First-principles data

compound & symmetry & case & theory & remark & result \\
\hline
Ba$_2$CrWNi$_2$As$_4$ & C222 & superlattice, 1/1 stacking & DFT (LDA) & - & density of states within about 0.4 eV of the Fermi level 0.636 states/eV per atom; spin polarisation near the Fermi level 11.05 %; largest spin moment on one atom 2.833 μB \\
PtMn$_4$ & I4/m & - & DFT (r2SCAN) & not the ground state; doubtful & density of states within about 0.4 eV of the Fermi level 1.387 states/eV per atom \\
Ti$_3$Sn & Pm-3m & - & TPSS & - & density of states within about 0.4 eV of the Fermi level 1.493 states/eV per atom \\
InSb & P4/nmm & - & DFT (r2SCAN) & doubtful: it relaxed to a cell whose proportions differ from the given one's by over 8% & density of states within about 0.4 eV of the Fermi level 0.329 states/eV per atom \\
Al$_2$SbAs & P-3m1 & superlattice, 2/2 stacking & hybrid DFT (HSE06) & - & density of states within about 0.4 eV of the Fermi level 0.268 states/eV per atom \\
Zr2PdAuGa2 & P-6m2 & 1 + 1 superlattice & LDA (VWN) & - & density of states within about 0.4 eV of the Fermi level 0.662 states/eV per atom \\
V$_2$FeRu & Pmmm & superlattice, 3/3 stacking & DFT (PBEsol) & - & density of states within about 0.4 eV of the Fermi level 1.308 states/eV per atom; spin polarisation near the Fermi level 26.71 %; largest spin moment on one atom 1.273 μB \\
YPd$_2$SiP & I4mm & - & DFT (PBEsol) & - & density of states within about 0.4 eV of the Fermi level 0.376 states/eV per atom \\
Zr$_2$InGa & Cmmm & - & PBEsol+SOC & - & density of states within about 0.4 eV of the Fermi level 0.683 states/eV per atom \\
Ga2B2P3Sb & P3m1 & - & vdW-DF3-opt1 & - & density of states within about 0.4 eV of the Fermi level 0.205 states/eV per atom \\
NaLiTi$_2$S$_4$ & P2/m & superlattice, 1/1 stacking & DFT (r2SCAN) & - & density of states within about 0.4 eV of the Fermi level 0.537 states/eV per atom \\
ZrTi$_2$NiSi$_4$ & Pm & - & LAK & - & density of states within about 0.4 eV of the Fermi level 0.531 states/eV per atom \\